Simulation summary

[HSE06+D3] monoclinic ZrS2I2 in No. 12, freestanding sheet, 1-layer slab: mean nearest-neighbour distance = 2.511 Å, thickness between the outermost atoms = 3.953 Å, unit-cell parameter a = 7.299 Å, unit-cell edge length b = 12.37 Å
[r2SCAN] monoclinic SrAg3Ga2(110) slab in No. 12, 8.2 Å thick film: mean nearest-neighbour distance = 2.693 Å, z_max − z_min of the slab's atomic positions = 7.709 Å, smallest interatomic separation = 2.488 Å
[PBEsol] Pt2AgZn2, (100) film, about 7 Å thick (on the ordered crystal's own axes), with Rh for the outermost Pt: mean nearest-neighbour distance = 2.581 Å, thickness between the outermost atoms = 6.087 Å, nearest-neighbour distance from a substitution site to the rest of the slab = 2.526 Å
[PBEsol] Ru2Co in P-3m1, (0001) surface, 12.6 Å film: mean nearest-neighbour distance = 2.513 Å, z_max − z_min of the slab's atomic positions = 10.27 Å, smallest interatomic separation = 2.487 Å
[r2SCAN] tetragonal Ta3IrRh2(101) slab in No. 123, 8.3 Å thick film: mean nearest-neighbour distance = 2.679 Å, z_max − z_min of the slab's atomic positions = 7.118 Å, smallest interatomic separation = 2.623 Å
[r2SCAN] tetragonal YCu4As2(100) slab in No. 136, 7.3 Å thick film: mean nearest-neighbour distance = 2.487 Å, z_max − z_min of the slab's atomic positions = 6.692 Å, smallest interatomic separation = 2.358 Å
[PBEsol] Pd2AuCu2, (001) thin film, approximately 9 Å in thickness, {110}-oriented in the parent tetragonal frame, platinum in place of the outermost palladium: mean nearest-neighbour distance = 2.534 Å, thickness between the outermost atoms = 7.274 Å, nearest-neighbour distance from a substitution site to the rest of the slab = 2.490 Å
[HSE06] rhombohedral calcium zirconium trioxide(10-11) slab in No. 148, 9.2 Å thick film: mean nearest-neighbour distance = 2.045 Å, z_max − z_min of the slab's atomic positions = 8.554 Å, smallest interatomic separation = 1.891 Å
[PBEsol] BaCu2Al, (11-20) thin film, film thickness ~13 Å, plane indexed on the ordered lattice, Sr replacing the outermost Ba atoms: mean nearest-neighbour distance = 2.621 Å, thickness between the outermost atoms = 10.89 Å, nearest-neighbour distance from a substitution site to the rest of the slab = 3.052 Å
[r2SCAN] tetragonal CrCu8(001) slab in No. 139, 5.4 Å thick film: mean nearest-neighbour distance = 2.499 Å, z_max − z_min of the slab's atomic positions = 3.989 Å, smallest interatomic separation = 2.469 Å
[r2SCAN] tetragonal Zr5Rh4Cu(110) slab in No. 123, 9.3 Å thick film: mean nearest-neighbour distance = 2.715 Å, z_max − z_min of the slab's atomic positions = 7.151 Å, smallest interatomic separation = 2.643 Å
[r2SCAN] orthorhombic Nb2Mo3Si10(001) slab in No. 69, 11.4 Å thick film: mean nearest-neighbour distance = 2.589 Å, z_max − z_min of the slab's atomic positions = 9.125 Å, smallest interatomic separation = 2.576 Å